Task: estimate the SevenNet-l3i5 (machine-learned potential) result for Be1 Mg1 O4 Zn2 in I-42m, no. 121.
Answer: shear modulus (Hill average) 55.32 GPa, Young's modulus (Hill average) 146.8 GPa, elastic constant C11 186.2 GPa, elastic constant C12 118.2 GPa, elastic constant C13 123.2 GPa and elastic constant C33 174.1 GPa